DFT results

Crystal	Space group	Case	Functional	Remark	Result
1 ML H(fcc)/Ru(0001)	-	Hf atom (in a molecule with no bond to the surface; bonded to 4 I) of intact adsorbed HfI4, surface coverage 0.99 nm⁻²	PBEsol ΔSCF on r²SCAN+rVV10 geometries	not checked against measurements; a charge-transfer final state, so the main line may lie higher; less sure for a transition metal in a compound	core-level Hf 4f7/2 binding-energy shift (relative to Hf bonded to 4 I in gaseous HfI4, after adding the adsorbate-free surface's work function) -1.65 eV
CaF2(111)	-	reaction CaI* + F* + SiI4(g) → CaI2* + SiFI3(g) at a top Ca atom (originally bonded to 7 F), simulation cell with a 1.52 nm² cross-section parallel to the surface	RPBE//r²SCAN+rVV10	not checked against measurements; a state may be metastable	reaction energy of the ligand's uptake -0.16 eV
gas-phase ion-pair formation e⁻ + PMe2(OiPr) → PMe(OiPr)⁺ + CH3⁻ + e⁻	-	-	B2GP-PLYP-D3(BJ)//ωB97X-D3(BJ)	not checked against measurements	thermochemical threshold energy at 0 K 9.84 eV
freestanding (011)-oriented Hf0.5Zr0.5O2 thin film 8 cation layers thick, cut from the ferroelectric orthorhombic Pca2_1 phase	-	polar axis c, Hf and Zr in alternate planes, with 1 × (O added as a peroxide) on each face per 37 Å² cell, faces named by its polarization as cut	PBEsol on r²SCAN+rVV10 geometries	not checked against measurements; the film left that phase as it relaxed, and what it became depends on the search	excess energy per surface area (mean of both faces, relative to the crystal and free O2 at 0 K) 1.272 J/m²; energy relative to the bulk monoclinic (P21/c) phase and free O2 at 0 K 427.3 meV per cation; vacuum level at the polarization's positive face minus that at its negative face 0.01 eV
amorphous indium gallium oxide with an atomic In:Ga ratio of 1:2	-	Ga atom (neighbours O at 1.80, 1.82, 1.90 and 1.99 Å; nearest metal Ga at 2.97 Å; 2.1 Å from the defect) at an O vacancy (charge +2; the missing O was bonded to 1 In and 2 Ga; nearest metals Ga at 2.1 Å, Ga at 2.2 Å, In at 2.9 Å, In at 3.3 Å and Ga at 3.4 Å)	DFT-r2SCAN	such values missed their lab check; a learned potential made the glass; the sign means little, as η is near 1	quadrupole coupling C_Q of ⁷¹Ga -29.1 MHz; field-gradient asymmetry η 0.89
an O vacancy near the interface of SiO2 on Si0.75Ge0.25(001) strained to Si	-	5.7 Å into the amorphous SiO2 from interface 1, total charge 0, reaction: Si-Si + a free H atom → Si• + H-Si, or a bridge of H	DFT-r2SCAN	one path at one site in one model; not checked against measurements	reverse barrier 1.71 eV
C	Fd-3m	cleavage on the (310) plane, a cut that shares one atomic plane's atoms between the two sides	HSE06 on r²SCAN geometries	not checked against measurements	relaxed work of separation (both faces together, in the 1×1 cell) 12.41 J/m²
AlMo3	Pm-3n, cubic	Au substituting for Mo, Δμ_i ≤ 0 and vacancy E_f ≥ 0 as the only bounds on the rich limits, no limits from other compounds	PBEsol on r²SCAN geometries	not checked against measurements	solution energy (Mo-rich, Au from bulk Au) 1.72 eV; solution energy (Al-rich, Au from bulk Au) 1.40 eV
(101)-oriented α-cristobalite SiO2 with a single-silanol surface concentration of 4.9 × 10¹⁴ cm⁻²	-	C atom (in C10H10LaO3; bonded to H, 2 C and La; C-C 1.41 to 1.42 Å, C-La 2.83 Å; one of 5 alike) of the adsorbed product of the step O-La(C5H5)2* + O3 → O-La(C5H5)(C5H5O3)* (earlier: LaCp3 binds at O-H and loses Cp as CpH), surface coverage 0.61 nm⁻²	HSE06 ΔSCF on r²SCAN+rVV10 geometries	its lab check passed, but had no case like this; the product may have lower forms	core-level C 1s binding energy (from the vacuum level of the adsorbate-free surface, calibrated to one measured line) 289.33 eV
RhSi	Pnma, orthorhombic	Cu diffusion by exchange with a vacancy, Si sublattice, paired with V_Si, lattice parameters b < a < c	RPBE on r²SCAN geometries	not checked against measurements; activation energies built on it missed their lab check	migration barrier (along [010]) 0.51 eV; upper bound on the migration barrier (in all three dimensions) 1.58 eV; top of the highest hop in which the guest moves (above the lowest guest-vacancy pair) 0.30 eV
m-ZrO2	-	Cl–Hf complex (Cl_O–Hf_Zr), charge 0, spin 1/2, on the O site with 3 Zr at a mean 2.09 Å, about C1 symmetry, nucleus: Hf with 6 O at 2.03 to 2.34 Å and 1 Cl at 2.42 Å, part of the defect, 4.63 Å from the atom with the most spin	r²SCAN on HSE06 geometries	-	net spin on the atom (in its Voronoi cell) 0.001 electrons
Al2MgO4	Fd-3m, cubic	spinel structure, sheared along [11-2] on (111), with the other stress components free to relax	DFT-r2SCAN	past the first instability in r2SCAN	stiffness of the softest long-wavelength acoustic wave (at 35% shear strain) 68.4 GPa; stiffness of the softest long-wavelength acoustic wave (at 38.5% shear strain) 65.6 GPa; stiffness of the softest long-wavelength acoustic wave (at 42% shear strain) 44.7 GPa; stiffness of the softest long-wavelength acoustic wave (at 49% shear strain) -30.2 GPa
the reaction CH3C(CH2)NH2* → CH3C(CH)NH2* + H* on Pt(111)	-	-	optB88-vdW//rev-vdW-DF2	the same calculation in rev-vdW-DF2 missed its lab check	activation barrier from the adsorbed reactant 1.01 eV; energy of the transition state relative to the gas-phase reactant -0.97 eV
GaP	-	Pd substituting for Ga, spin state with total moment 2 μB for defect charge -1 and 1 μB for defect charge -2	DD-r²SCAN	the spin is unsure; such values missed their lab check	relaxation energy (charge -1, from the geometry of charge -2) 0.18 eV; Huang Rhys factor (charge -1, from the geometry of charge -2) 10; effective phonon energy (charge -1, along the -1/-2 configuration coordinate) 16 meV; relaxation energy (charge -2, from the geometry of charge -1) 0.17 eV; Huang Rhys factor (charge -2, from the geometry of charge -1) 9.7; effective phonon energy (charge -2, along the -1/-2 configuration coordinate) 16 meV
single Pd adatom on clean NiAl(110)	-	without surface reaction	RPBE	the same calculation in r2SCAN+rVV10 missed its lab check	binding energy against the free atom (positive if bound) 3.19 eV
tetragonal TiSrO3	I4/mcm, tetragonal	Ru substituting for Ti, spin state with total moment 2 μB for defect charge +2 and 3 μB for defect charge +1	HISS	depends on the cell's size; may include a distortion of the host itself; such values missed their lab check	emission width at 0 K (electron capture at charge +2) 0.57 eV
Ge	-	substitutional Li impurity, net charge -3, off-centre Li in the optimised geometry, akin to an interstitial with an adjacent vacancy	PBEsol (partly with r²SCAN force constants) + T-matrix	not checked against measurements; rough, as its electronic state depends on the k-points; the host's gap nearly or wholly closes in this functional; rough, as a distortion around the defect is nearly unstable; the force constants are rough; sensitive to a small gap between the defect's levels	lowest resonant phonon-scattering frequency (sharp or broad, from the scattering phase shifts) 1.3 THz
amorphous gallium zinc oxide with an atomic Ga:Zn ratio of 5:1	-	Ga atom (bonded to 6 O; 3.66 Å from the defect) at an O vacancy (charge 0; the missing O was bonded to 3 Ga; nearest metals Ga at 1.4 Å, Ga at 1.6 Å, Ga at 2.0 Å, Ga at 2.8 Å and Zn at 3.1 Å)	LAK on r²SCAN geometries	such values missed their lab check; a learned potential made the glass	quadrupole coupling C_Q of ⁷¹Ga 21.4 MHz
bare monoclinic HfO2(-111)	-	C atom (bonded to 3 H and C; one of 4 alike) of intact adsorbed Si(OEt)4, coverage 0.76 per nm²	PBEsol ΔSCF on r²SCAN+rVV10 geometries	not checked against measurements	core-level C 1s binding-energy shift (relative to C bonded to 3 H and C in gaseous Si(OEt)4) -0.04 eV
antiparallel bilayer of CdI2-type ZnCl2 midway between AbC AcB and AbC BaC stacking	-	site order: bottom to top, uppercase = anion	DFT (LDA)	not checked against measurements	energy relative to AbC AcB stacking 8.45 meV per unit cell; interlayer spacing between the facing atomic planes 3.079 Å
reactant complex of the gas-phase ligand exchange Cu(iPr-amd) + SiH2I2 → CuI + SiH2IN(C(CH3)(NCH(CH3)2))(CH(CH3)2)	-	singlet; iPr-amd: N,N'-diisopropylacetamidinate	PW6B95-D3(BJ)//ωB97X-D3(BJ)	not checked against measurements	enthalpy at 298 K relative to the separated reactants -101.1 kJ/mol
NiSi2	Fm-3m	Be on Ni's site	optB86b-vdW on r²SCAN geometries	not checked against measurements	solution energy (against bulk Be and bulk Ni) 1.99 eV
gas-phase ion-pair formation e⁻ + NbF5(NHMe2) → NbF5⁻ + HNMe2⁺ + e⁻	-	-	PBE0-D3(BJ)//ωB97X-D3(BJ)	not checked against measurements	thermochemical threshold energy at 0 K 7.54 eV
amorphous InGaZnO_x (In/Ga/Zn molar ratio 2/1/1)	-	O atom (bonded to 1 In, 1 Ga and 1 Zn; 2.47 Å from the defect) at an O vacancy with one H 2.9 Å away (charge -1; as H on metal; the missing O was bonded to 2 In, 1 Ga and 1 Zn; the metals nearest to the vacant site are Ga at 1.6 Å, In at 1.9 Å, Zn at 2.3 Å, In at 2.3 Å and Zn at 3.0 Å)	DFT-r2SCAN	not checked against measurements; a learned potential made the glass; it may ionize in a larger cell; metals trap two of the electrons, and in HSE06 such forms are almost never as stable as charge +1; without the cell's charged background, about 0.2 eV higher per unit of positive charge; with the core hole its sign may differ	initial-state O 1s binding-energy shift (relative to its element's mean in the defect-free film) -0.04 eV; initial-state O 1s binding-energy shift (relative to the same atom without the defect) -0.17 eV
reaction Mo((CH3)3CN)2(N(CH3)2)2* → Mo((CH3)3CN)2(N(CH3)2)* + N(CH3)2* on Si-terminated tetragonal MoSi2(112) precovered with 2.4 N(CH3)2 per nm²	-	1.65 nm² of surface per periodic cell	harmonic transition-state theory on optB88-vdW//rev-vdW-DF2	the same calculation in rev-vdW-DF2 missed its lab check on clean surfaces' barriers; the surface itself rearranges; the layer rearranges into a higher form than its reference, and a lower one may exist; may be too fast, as any rise to the separated fragments isn't counted	log10 of the forward rate constant in s⁻¹ (200 °C) 2.7; log10 of the forward rate constant in s⁻¹ (300 °C) 4.3; log10 of the forward rate constant in s⁻¹ (400 °C) 5.5; log10 of the reaction probability per collision from the gas (300 °C, if the layer doesn't block it) 0.0
near-interface interstitial O atom in the Al2O3-on-GaN(0001) stack	-	GaN(000-1) N-face/amorphous Al2O3, interface 2, 2.9 Å into the Al2O3, bonds to 2 Al + 1 O (q = 0), to 4 Al (q = -2)	HISS	one site in one model; its depth differs with its charge; the same calculation in HSE06 missed its lab check	effective correlation energy U (charge -1) -0.55 eV
amorphous InGaZnO4 with 6.9 OH/nm²	-	band of the Ga-O stretch of O bonded to Ga and Si (mixed with the antisymmetric Si-Cl stretch of Cl bonded to Si; one mode per cell) at the reacting site before the step O-H* + O-Si(SiCl3)Cl2* → (O)2Si(SiCl3)Cl* + HCl (earlier: Si2Cl6 binds at O-H and loses Cl as HCl; SiCl3 = trichlorosilyl), cell covering 1.2 square nanometres	r²SCAN+rVV10	such values missed their lab check in r2SCAN+rVV10; one small patch, and a learned potential made the glass	harmonic wavenumber 577 cm-1; harmonic wavenumber with D in place of H 575 cm-1
Ge4SeS3	P-1, triclinic	Li substituting for Ge, ordered alloy, Wyckoff position 2i, coordinated by 3 S at an average distance of 2.44 Å	r²SCAN+rVV10 with HSE06 band edges + a hydrogenic model with r²SCAN's band mass	this method missed its lab check	transition level above valence band (0/-1) 0.04 eV; transition level below conduction band (0/-1) 1.57 eV
ScAl3	Pm-3m, cubic	free-standing (110) slab, 1.3 nm thick,, thickness 9 atomic layers, two Al-terminated surfaces, plus an ordered top-side Cl adlayer, areal density 4.2 at./nm², T = 300 K, I ∥ [001]	DFT-r2SCAN	not checked against measurements	ballistic conductance per width (Fermi level shifted by -0.2 eV) 9.36 G₀/nm; ballistic conductance per width (Fermi level shifted by -0.1 eV) 9.82 G₀/nm; ballistic conductance per width (Fermi level shifted by +0.1 eV) 8.74 G₀/nm; ballistic conductance per width (Fermi level shifted by +0.2 eV) 8.10 G₀/nm
unsupported (-111) nanosheet comprising 6 cationic layers of m-ZrO2 (P21/c)	-	with 2 H2O taken up on each face, doped with 1 Si for Zr per 44 Å² cell, dopants in the second cation layer	r²SCAN+rVV10	not checked against measurements; sensitive to the arrangement of H; the k-mesh can miss a band edge	ionisation energy (face near the dopants) 6.06 eV; ionisation energy (far face) 6.64 eV; electron affinity (face near the dopants) 1.92 eV; electron affinity (far face) 2.50 eV; calculated band gap (counting any surface states) 4.14 eV
bare β-Ga2O3(010)	-	C atom (in CH3; bonded to 3 H, and to Ga of the surface) of reacted AlMe3 (split into C2H6Al (on Ga and O) and CH3 (on Ga)), coverage 0.73 per nm²	r²SCAN ΔSCF on r²SCAN+rVV10 geometries	its lab check passed, but had no case like this; the surface is metastable, as it has a lower form; other products may be lower	core-level C 1s binding energy (from the vacuum level of the adsorbate-free surface, calibrated to one measured line) 289.27 eV
one HCl molecule on free-standing monolayer h-BN with a triangular 16-atom hole (ten B and six N) whose 12 rim atoms are replaced by O	-	the relaxed defect's two sides differ, and one is called the upper	HSE06-D3(BJ) on r²SCAN+rVV10 geometries	r2SCAN+rVV10 missed its lab check on the few such cases measured; partly strain, at r2SCAN+rVV10's lattice constant	barrier to pass through the sheet from its physisorption well on the upper side 0.075 eV